Compound & Theory & Result \\
\hline
substitutional Sn on Si site 12 (8 Ti and 1 Si neighbors) in the film of the amorphous Ti$_{0.62}$Si$_{0.38}$/Si contact (sample 1) & PET-MAD (a learned potential, unrelaxed) & segregation energy E$_{seg}$ from the bulk 1.12 eV \\
In for Ge in the film (site 9, with 5 Ti, 1 Ge and 2 Si as neighbours) at a contact of amorphous Ti0.50(Si,Ge)0.50 on Si0.5Ge0.5, sample 4 & PET-MAD (a learned potential, unrelaxed) & segregation energy E$_{seg}$ from the bulk 0.104 eV \\
substitutional Sb on Si site 10 (4 Ti and 2 Si neighbors) in the film of the amorphous Ti$_{0.50}$Si$_{0.50}$/Si contact (sample 18) & r2SCAN (VASP, relaxed) & segregation energy E$_{seg}$ from the bulk -0.605 eV; shift in the Schottky barrier for electrons -0.0688 eV; ΔV (doped − undoped) 3.35 Å^3 \\
P-doped a-Ti$_{0.50}$(Si,Ge)0.50/Si$_{0.5}$Ge$_{0.5}$ contact (sample 4, dopant on Ge site 3 of the film, next to 4 Ti, 2 Ge and 1 Si) & HSE06+SOC & segregation energy E$_{seg}$ from the bulk -1.37 eV; shift in the Schottky barrier for electrons -0.0799 eV \\
Ga for Ge in the film (site 1, with 1 Ti and 4 Ge as neighbours) at a contact of amorphous Ti0.33(Si,Ge)0.67 on Si0.5Ge0.5, sample 2 & PET-MAD (a learned potential, unrelaxed) & segregation energy E$_{seg}$ from the bulk -0.177 eV \\
As_Si at the a-Ti$_{0.33}$(Si,Ge)0.67/Si$_{0.5}$Ge$_{0.5}$ contact (sample 4, plane 5, site 1, neighbours: 1 Ge, 3 Si) & r2SCAN (VASP, relaxed) & segregation energy E$_{seg}$ from the bulk -0.179 eV; shift in the Schottky barrier for electrons -0.770 eV; ΔV (doped − undoped) 2.65 Å^3 \\
B-on-Si defect in atomic layer 5 (site 4, next to 4 Si atoms) of the Si/amorphous Ti$_{0.33}$Si$_{0.67}$ junction, sample 4 & HSE06+SOC & segregation energy E$_{seg}$ from the bulk -0.18 eV; shift in the Schottky barrier for electrons 1.29 eV \\
C for Si in plane 1 (site 1, with 3 Ti and 3 Si as neighbours) at a contact of amorphous Ti0.50Si0.50 on Si, sample 2 & PET-MAD (a learned potential, unrelaxed) & segregation energy E$_{seg}$ from the bulk -0.694 eV \\
P-on-Si defect in atomic layer 4 (site 1, next to 4 Si atoms) of the Si/amorphous Co$_{0.50}$Si$_{0.50}$ junction, sample 3 & HSE06+SOC & segregation energy E$_{seg}$ from the bulk -0.878 eV; shift in the Schottky barrier for electrons -0.981 eV \\
Se-on-Si defect in atomic layer 3 (site 4, next to 4 Si atoms) of the Si/amorphous Ti$_{0.50}$Si$_{0.50}$ junction, sample 14 & r2SCAN (VASP, relaxed, k points: 4) & segregation energy E$_{seg}$ from the bulk -1.70 eV; shift in the Schottky barrier for electrons -0.355 eV; ΔV (doped − undoped) 4.86 Å^3 \\
C_Si point defect in layer 1 of Si$_{0.5}$Ge$_{0.5}$/a-Ti$_{0.50}$(Si,Ge)0.50 interface sample 2 (site 1, coordination environment: 3 Ti, 2 Ge, 1 Si) & r2SCAN (VASP, relaxed) & segregation energy E$_{seg}$ from the bulk -0.808 eV; shift in the Schottky barrier for electrons 0.158 eV; ΔV (doped − undoped) -15.0 Å^3 \\
Se for Ge in the film (site 7, with 4 Ti and 1 Ge as neighbours) at a contact of amorphous Ti0.50Ge0.50 on Ge, sample 2 & PET-MAD (a learned potential, unrelaxed) & segregation energy E$_{seg}$ from the bulk -2.76 eV \\
In-doped a-Hf$_{0.50}$Si$_{0.50}$/Si contact sample 3 (dopant on Si site 2, layer 2, coordination: 1 Hf + 4 Si) & PET-MAD (a learned potential, unrelaxed) & segregation energy E$_{seg}$ from the bulk -0.73 eV \\
In-on-Si defect in atomic layer 3 (site 2, next to 4 Si atoms) of the Si/amorphous Ti$_{0.50}$Si$_{0.50}$ junction, sample 3 & r2SCAN (VASP, relaxed) & segregation energy E$_{seg}$ from the bulk -1.33 eV; shift in the Schottky barrier for electrons 0.379 eV; ΔV (doped − undoped) 11.0 Å^3 \\
S-on-Si defect in atomic layer 3 (site 1, next to 4 Si atoms) of the Si/amorphous Ti$_{0.50}$Si$_{0.50}$ junction, sample 11 & PET-MAD (a learned potential, unrelaxed) & segregation energy E$_{seg}$ from the bulk -0.687 eV \\
Sn-on-Si defect in atomic layer 4 (site 1, next to 4 Si atoms) of the Si/amorphous Ni$_{0.50}$Si$_{0.50}$ junction, sample 2 & r2SCAN (VASP, relaxed, force limit: 0.01, spin orbit: False) & segregation energy E$_{seg}$ from the bulk 0.172 eV; shift in the Schottky barrier for electrons -0.0342 eV; ΔV (doped − undoped) 7.61 Å^3 \\
P-doped a-Pt$_{0.50}$Si$_{0.50}$/Si contact sample 2 (dopant on Si site 1, layer 1, coordination: 2 Pt + 2 Si) & PET-MAD (a learned potential, unrelaxed) & segregation energy E$_{seg}$ from the bulk -0.383 eV \\
B_Si at film site 10 (coordinated by 6 Ti and 3 Si) of the a-Ti$_{0.33}$(Si,Ge)0.67/Si$_{0.5}$Ge$_{0.5}$ contact (sample 2) & r2SCAN (VASP, relaxed) & segregation energy E$_{seg}$ from the bulk -0.255 eV; shift in the Schottky barrier for electrons 0.0337 eV; ΔV (doped − undoped) -2.65 Å^3 \\
B for Si in plane 3 (site 2, with 4 Si as neighbours) at a contact of amorphous Ni0.50Si0.50 on Si, sample 1 & r2SCAN (VASP, relaxed, k points: 4) & segregation energy E$_{seg}$ from the bulk -0.38 eV; shift in the Schottky barrier for electrons 0.392 eV; ΔV (doped − undoped) -10.3 Å^3 \\
C-on-Si defect in atomic layer 3 (site 1, next to 4 Si atoms) of the Si/amorphous Ni$_{0.50}$Si$_{0.50}$ junction, sample 1 & r2SCAN (VASP, relaxed) & segregation energy E$_{seg}$ from the bulk -0.0538 eV; shift in the Schottky barrier for electrons -0.012 eV; ΔV (doped − undoped) -13.8 Å^3 \\
Sb for Si in plane 1 (site 4, with 3 Ti, 1 Ge and 2 Si as neighbours) at a contact of amorphous Ti0.50(Si,Ge)0.50 on Si0.5Ge0.5, sample 21 & r2SCAN (VASP, relaxed, spin orbit: False) & segregation energy E$_{seg}$ from the bulk -1.35 eV; shift in the Schottky barrier for electrons -0.00716 eV; ΔV (doped − undoped) 19.3 Å^3 \\
S for Ge in plane 3 (site 6, with 1 Ge and 3 Si as neighbours) at a contact of amorphous Ti0.50(Si,Ge)0.50 on Si0.5Ge0.5, wide sample 7 & r2SCAN (VASP, relaxed, force limit: 0.01) & segregation energy E$_{seg}$ from the bulk -1.17 eV; shift in the Schottky barrier for electrons -0.202 eV; ΔV (doped − undoped) -0.586 Å^3 \\
amorphous Pt$_{0.50}$Si$_{0.50}$ contact to Si with Ga substituted for Si at film site 10 (neighbours: 5 Pt, sample 3) & HSE06+SOC & segregation energy E$_{seg}$ from the bulk -1.37 eV; shift in the Schottky barrier for electrons 0.00265 eV \\
As for Si in plane 4 (site 1, with 4 Si as neighbours) at a contact of amorphous Ti0.50Si0.50 on Si, wide sample 1 & r2SCAN (VASP, relaxed) & segregation energy E$_{seg}$ from the bulk -0.622 eV; shift in the Schottky barrier for electrons -0.0496 eV; ΔV (doped − undoped) -2.60 Å^3 \\
S-doped a-Co$_{0.50}$Si$_{0.50}$/Si contact sample 2 (dopant on Si site 4, layer 2, coordination: 1 Co + 4 Si) & r2SCAN (VASP, relaxed) & segregation energy E$_{seg}$ from the bulk -1.64 eV; shift in the Schottky barrier for electrons -0.553 eV; ΔV (doped − undoped) 6.09 Å^3 \\
interstitial Al in the amorphous film of an a-Ti$_{0.50}$Ge$_{0.50}$/Ge contact (site 1, coordinated by 3 Ge, sample 4) & PET-MAD (a learned potential, unrelaxed) & segregation energy E$_{seg}$ from the bulk 1.32 eV \\
Al in a void of the film (site 1, with no as neighbours) at a contact of amorphous Ti0.50(Si,Ge)0.50 on Si0.5Ge0.5, sample 17 & r2SCAN (VASP, relaxed) & segregation energy E$_{seg}$ from the bulk -1.07 eV; shift in the Schottky barrier for electrons -0.00605 eV; ΔV (doped − undoped) 1.10 Å^3 \\
Ga-on-Si defect in atomic layer 4 (site 4, next to 4 Si atoms) of the Si/amorphous Ti$_{0.33}$Si$_{0.67}$ junction, sample 1 & r2SCAN (VASP, relaxed) & segregation energy E$_{seg}$ from the bulk -0.337 eV; shift in the Schottky barrier for electrons 0.663 eV; ΔV (doped − undoped) 0.468 Å^3 \\
P-doped a-Zr$_{0.50}$Si$_{0.50}$/Si contact sample 2 (dopant on Si site 2, layer 2, coordination: 1 Zr + 4 Si) & r2SCAN (VASP, relaxed) & segregation energy E$_{seg}$ from the bulk -0.538 eV; shift in the Schottky barrier for electrons -0.175 eV; ΔV (doped − undoped) -3.03 Å^3 \\
Se_Ge at film site 33 of the a-Ti$_{0.50}$(Si,Ge)0.50/Si$_{0.5}$Ge$_{0.5}$ contact (wide sample 9, neighbors: 5 Ti, 2 Ge, 1 Si) & PET-MAD (a learned potential, unrelaxed) & segregation energy E$_{seg}$ from the bulk -1.81 eV \\
In-on-Si defect in atomic layer 4 (site 4, next to 4 Si atoms) of the Si/amorphous Pt$_{0.50}$Si$_{0.50}$ junction, sample 1 & r2SCAN (VASP, relaxed, spin orbit: False) & segregation energy E$_{seg}$ from the bulk -0.069 eV; shift in the Schottky barrier for electrons 0.284 eV; ΔV (doped − undoped) 6.15 Å^3 \\
interstitial Al in the amorphous film of an a-Ti$_{0.50}$Si$_{0.50}$/Si contact (site 1, 2 Ti and 6 Si neighbors, wide sample 3) & HSE06+SOC & segregation energy E$_{seg}$ from the bulk -0.665 eV; shift in the Schottky barrier for electrons 0.00229 eV \\